DFT results

amorphous In-Ga-O (In:Ga = 1:2) containing one interstitial O2 molecule, charge -1, as a superoxide ion, with O bonded to Ga at 2.03 Å, In at 2.41 Å, and O bonded to Ga at 2.09 Å, Ga at 2.24 Å / r2SCAN (remark: a learned potential made the glass) / O–O bond length 1.311 Å / highest harmonic vibrational frequency of the defect atoms (host fixed) 1211 cm^-1 / ⟨q_Bader⟩ of those O atoms -0.41 e
self-trapped holes (a peroxide at charge +2) in amorphous In-Ga-Zn oxide (In:Ga:Zn = 2:1:1), charge +2, as a peroxide ion, with O bonded to Zn at 2.10 Å, In at 2.12 Å, In at 2.54 Å, and O bonded to Zn at 2.19 Å, In at 2.19 Å / r2SCAN (remark: a learned potential made the glass) / O–O bond length 1.479 Å / highest harmonic vibrational frequency of the defect atoms (host fixed) 872 cm^-1 / ⟨q_Bader⟩ of those O atoms -0.70 e